Computed values

## amorphous oxide of In and Zn in the atomic ratio 1:2, Zn atom (bonded to 5 O; 2.42 Å from the defect) at interstitial H (charge -1; as a hydroxyl; nearest metals Zn at 2.4 Å, Zn at 2.4 Å, Zn at 2.4 Å, Zn at 2.4 Å and In at 2.5 Å)
LAK on r²SCAN geometries results
remark: such values missed their lab check; a learned potential made the glass; it may ionize in a larger cell; metals trap two of the electrons, and in HSE06 such forms are almost never as stable as charge +1
quadrupole coupling C_Q of ⁶⁷Zn: -11.2 MHz

## amorphous oxide with a metal composition of In:Ga:Zn = 1:1:2, Zn atom (bonded to 5 O at 1.97 to 2.26 Å), non-defective cell, melt-quench realization 8
HSE06 on r²SCAN geometries results
remark: such values missed their lab check; a learned potential made the glass
quadrupole coupling C_Q of ⁶⁷Zn: 28.5 MHz

## amorphous oxide with a metal composition of In:Ga:Zn = 1:3:2, Zn atom (bonded to 5 O; 3.83 Å from the defect) at interstitial H (charge -1; as a hydroxyl; nearest metals Ga at 2.4 Å, Zn at 2.4 Å, In at 2.7 Å, Ga at 3.0 Å and Ga at 3.0 Å)
LAK on r²SCAN geometries results
remark: such values missed their lab check; a learned potential made the glass; metals trap two of the electrons, and in HSE06 such forms are almost never as stable as charge +1
quadrupole coupling C_Q of ⁶⁷Zn: -18.5 MHz

## amorphous In-Zn oxide (In:Zn = 1:5), Zn atom (bonded to 4 O; 3.32 Å from the defect) at an O vacancy holding one H (charge -1; as H on metal; the missing O was bonded to 2 In and 2 Zn; nearest metals Zn at 1.8 Å, Zn at 2.0 Å, In at 2.3 Å, In at 2.7 Å and Zn at 3.4 Å)
HSE06 on r²SCAN geometries results
remark: such values missed their lab check; a learned potential made the glass; it may ionize in a larger cell; metals trap two of the electrons, and in HSE06 such forms are almost never as stable as charge +1
quadrupole coupling C_Q of ⁶⁷Zn: 31.0 MHz

## amorphous oxide with a metal composition of In:Ga:Zn = 5:1:6, Zn atom (bonded to 4 O; 2.44 Å from the defect) at interstitial H (charge +1; as a hydroxyl; nearest metals Zn at 2.4 Å, Zn at 2.4 Å, In at 2.6 Å, Ga at 2.7 Å and In at 2.9 Å)
HSE06 on r²SCAN geometries results
remark: such values missed their lab check; a learned potential made the glass
quadrupole coupling C_Q of ⁶⁷Zn: 19.6 MHz

## amorphous Ga-Zn oxide (Ga:Zn = 1:2), Zn atom (neighbours O at 1.94, 2.03, 2.04 and 2.47 Å; H at 1.60 Å; nearest metal Zn at 2.92 Å; 1.6 Å from the defect) at interstitial H (charge -1; as H on metal; nearest metals Zn at 1.6 Å, Zn at 2.0 Å, Zn at 2.4 Å, Ga at 2.5 Å and Ga at 2.9 Å)
LAK on r²SCAN geometries results
remark: such values missed their lab check; a learned potential made the glass; usually not the lowest form at this charge; includes a lasting rearrangement of the glass
quadrupole coupling C_Q of ⁶⁷Zn: 25.0 MHz
field-gradient asymmetry η: 0.73

## amorphous oxide of In and Zn in the atomic ratio 2:1, Zn atom (bonded to 4 O; 3.72 Å from the defect) at interstitial H (charge -1; as H on metal; nearest metals In at 1.7 Å, Zn at 1.8 Å, In at 2.1 Å, In at 3.3 Å and In at 3.4 Å)
LAK on r²SCAN geometries results
remark: such values missed their lab check; a learned potential made the glass; usually not the lowest form at this charge
quadrupole coupling C_Q of ⁶⁷Zn: 42.7 MHz

## amorphous oxide of Ga and Zn in the atomic ratio 2:1, Zn atom (bonded to 4 O at 1.88 to 2.14 Å), non-defective cell, melt-quench realization 6
HSE06 on r²SCAN geometries results
remark: such values missed their lab check; a learned potential made the glass; the sign means little, as η is near 1
quadrupole coupling C_Q of ⁶⁷Zn: -28.0 MHz

## amorphous oxide with a metal composition of In:Ga:Zn = 1:2:1, Zn atom (bonded to 4 O; 3.69 Å from the defect) at interstitial H (charge -1; as H on metal; nearest metals Ga at 1.6 Å, Ga at 2.7 Å, Ga at 2.9 Å, Zn at 3.2 Å and Zn at 3.4 Å)
HSE06 on r²SCAN geometries results
remark: such values missed their lab check; a learned potential made the glass; usually not the lowest form at this charge
quadrupole coupling C_Q of ⁶⁷Zn: 12.1 MHz

## amorphous In-Ga-Zn oxide (In:Ga:Zn = 4:2:3), Zn atom (bonded to 5 O; 3.12 Å from the defect) at interstitial H (charge -1; as H on metal; nearest metals Zn at 1.6 Å, In at 2.0 Å, Zn at 2.7 Å, Zn at 2.8 Å and Zn at 3.1 Å)
HSE06 on r²SCAN geometries results
remark: such values missed their lab check; a learned potential made the glass; usually not the lowest form at this charge; includes a lasting rearrangement of the glass; the sign means little, as η is near 1
quadrupole coupling C_Q of ⁶⁷Zn: -14.6 MHz

## amorphous oxide of In and Zn in the atomic ratio 5:1, Zn atom (bonded to 4 O at 1.97 to 2.09 Å), non-defective cell, melt-quench realization 3
DFT (r2SCAN) results
remark: such values missed their lab check; a learned potential made the glass
quadrupole coupling C_Q of ⁶⁷Zn: -21.8 MHz
field-gradient asymmetry η: 0.84

## amorphous oxide of Ga and Zn in the atomic ratio 1:5, Zn atom (bonded to 4 O at 1.91 to 2.01 Å), non-defective cell, melt-quench realization 6
DFT (r2SCAN) results
remark: such values missed their lab check; a learned potential made the glass
quadrupole coupling C_Q of ⁶⁷Zn: 10.8 MHz
field-gradient asymmetry η: 0.50

## amorphous oxide of In and Zn in the atomic ratio 1:3, Zn atom (bonded to 4 O; 3.52 Å from the defect) at an O vacancy (charge +2; the missing O was bonded to 1 In and 3 Zn; nearest metals Zn at 2.1 Å, Zn at 2.1 Å, In at 2.5 Å, Zn at 2.8 Å and In at 3.3 Å)
HSE06 on r²SCAN geometries results
remark: such values missed their lab check; a learned potential made the glass
quadrupole coupling C_Q of ⁶⁷Zn: -17.6 MHz

## amorphous oxide with a metal composition of In:Ga:Zn = 5:1:3, Zn atom (bonded to 4 O; 3.36 Å from the defect) at interstitial H (charge -1; as H on metal; nearest metals In at 1.8 Å, In at 2.0 Å, Zn at 2.5 Å, Zn at 2.7 Å and In at 2.9 Å)
LAK on r²SCAN geometries results
remark: such values missed their lab check; a learned potential made the glass; usually not the lowest form at this charge
quadrupole coupling C_Q of ⁶⁷Zn: -21.8 MHz

## amorphous InGaZnO4 with a low mass density of 5.24 g cm⁻³, Zn atom (bonded to 4 O; 3.59 Å from the defect) at an O vacancy with one H 2.3 Å away (charge +1; as H on metal; the missing O was bonded to 1 In, 1 Ga and 1 Zn; the metals nearest to the vacant site are In at 2.1 Å, Zn at 2.4 Å, Ga at 3.3 Å, In at 3.5 Å and Zn at 3.7 Å)
DFT (r2SCAN) results
remark: such values missed their lab check; a learned potential made the glass; includes a lasting rearrangement of the glass
quadrupole coupling C_Q of ⁶⁷Zn: -31.1 MHz
field-gradient asymmetry η: 0.64

## amorphous oxide with a metal composition of In:Ga:Zn = 1:4:1, Zn atom (bonded to 4 O; 3.71 Å from the defect) at interstitial H (charge -1; as H on metal; nearest metals Ga at 1.6 Å, Ga at 1.6 Å, Ga at 2.5 Å, Ga at 3.1 Å and Ga at 3.3 Å)
DFT (r2SCAN) results
remark: such values missed their lab check; a learned potential made the glass; usually not the lowest form at this charge; includes a lasting rearrangement of the glass
quadrupole coupling C_Q of ⁶⁷Zn: -24.0 MHz
field-gradient asymmetry η: 0.51